First-principles data

formula	symmetry	case	theory	remark	result
Nb4N3	I4/mmm	zinc diffusing by the vacancy mechanism, substitutional on the Nb site, paired with a Nb vacancy, chemical potentials limited by the elemental phases or spontaneous vacancy formation, competing compounds neglected	optB86b-vdW on r2SCAN geometries	the same calculation in r2SCAN missed its lab check; diffusion in real samples may be far faster	diffusion activation energy at the equilibrium vacancy concentration under Nb-rich conditions 5.28 eV; diffusion activation energy at the equilibrium vacancy concentration under N-rich conditions 3.27 eV
unpassivated θ-TaN(0001), Ta-terminated	-	ordered monolayer of the amine C8H19N (R-NH2 → RNH2*, R = octyl), packing density 5.38 molecules/nm², 2 per supercell	r2SCAN+rVV10 on rev-vdW-DF2 geometries	not checked against measurements	bare-substrate work function 5.24 eV
CH3C* dissociation into CH3* and C* on the Al-terminated NiAl(100) surface	-	-	RPBE//rev-vdW-DF2	not checked against measurements	surface reaction energy ΔE, each adsorbate in its own cell -0.47 eV
elementary step SiH4* → SiH3* + H* on CoSi(100) (Co/Si termination, CO precoverage 3.4 nm⁻²)	-	periodic surface cell of 1.17 square nanometres	rev-vdW-DF2	-	stretched Si-H bond length in the TS geometry (bond breaking) 2.50 Å; imaginary frequency of the transition state (magnitude, rigid slab) 389 1/cm; transition-state net Bader charge of the adsorbate -0.20 e; zero-point energy contribution to the forward activation barrier -0.08 eV
clean Mo(110) + 7.2 Cl/nm²	-	recoil ejection of MoCl2 from the surface, MoCl2 incl. shared ligands, outward surface-normal recoil of 9.827 eV (one trajectory), 10 Mo-Mo and 4 Cl-Mo surface bonds, Mo 1.90 Å below the top atom, 0.84 nm² cell, 0 K	r2SCAN molecular dynamics	-	sphere-integrated magnetic moment on the MoCl2 fragment after 190.78 fs 1.52 Bohr magnetons; sphere-integrated magnetic moment on the MoCl2 fragment after 257.76 fs 1.67 Bohr magnetons
the reaction Rh(cod)(Cp)* → Rh(Cp)* + cod* on Rh(211) precovered with 1.1 (Cp) per nm²	-	1.78 nm² cell, cod: 1,5-cyclooctadiene	r2SCAN+rVV10//rev-vdW-DF2	the same calculation in rev-vdW-DF2 missed its lab check on clean surfaces' barriers; an adsorbate's ring lies on the surface, and has nearly left its metal; DFT didn't follow the whole path; the slab's lower magnetic state isn't used	energy barrier for the surface reaction from the adsorbed initial state 0.71 eV
clean Cu(111) surface	-	Si atom (in SiH3; bonded to 3 H, and to 3 Cu of the surface) of the adsorbed product of the step SiH3(NiPr2) → SiH3* + NiPr2*, at a coverage of 1.14/nm²	PBEsol ΔSCF on r2SCAN+rVV10 geometries	not checked against measurements; the product may have lower forms	ΔBE(Si 2p3/2) vs. Si bonded to 3 H and N in SiH3(NiPr2)(g) (adsorbate-free surface work function added) -1.75 eV
zincite (zinc monoxide)	-	substitutional phosphorus on the oxygen site, net spin moment: 1 μB for charge +2, 0 μB for charge +1	DD-r2SCAN + one-dimensional multiphonon theory with HSE06 coupling	one charge is never the lowest (negative U); from an extrapolated curve; depends on where the coupling is taken; such values missed their lab check badly, and real capture can be far faster	hole capture cross-section σ_p at room temperature via direct multiphonon emission, defect charge q = +1 before capture 1.3e-20 cm²
Re + Os system (two neutral atoms in free space)	-	lowest state found, impact parameter b = 0, vs. E_cm	scalar-relativistic r2SCAN	not checked against measurements	apsis of the collision at 300 eV 0.989 Å; apsis of the collision at 1000 eV 0.765 Å; apsis of the collision at 3000 eV 0.582 Å
first transition state in the aqueous cleavage of the Si-Br bond of Si(SiH3)3-Br (a cluster model of silicon after a halogen's etch) by acid hydrolysis with H3O⁺	-	6 further explicit waters, etchant at 1 mol/L, associative path; at this point: Si-O forms and 2 H transfers	ωB97M-V/SMD//B3LYP-D4	-	Wiberg index of the scissile Si–Br bond to the leaving group 0.81; q_IAO(central Si) 0.15 e; intrinsic atomic orbital (IAO) charge of the departing bromine -0.35 e; Wiberg bond index of the forming Si–O bond 0.04
SiH3N(CH3)2* → N(CH3)2* + SiH3* step on Si-terminated C54 TiSi2(111) at a C6H6 pre-coverage of 1.7 nm⁻²	-	periodic surface cell of 1.82 square nanometres	RPBE//rev-vdW-DF2	the barrier may be too high, as the path starts above the reactants' lowest state	energy barrier for the surface reaction from the adsorbed initial state 0.35 eV
non-polar orthorhombic (Pbcn) Hf0.5Zr0.5O2 with C on 3.12% of the anion sites and compensating vacancies on 3.12% of the O sites	-	stress-free, one quasi-random Hf16Zr16C2O60 cell	r2SCAN+rVV10	not checked against measurements	total energy relative to the ferroelectric orthorhombic phase (Pca21) 165.0 meV per formula unit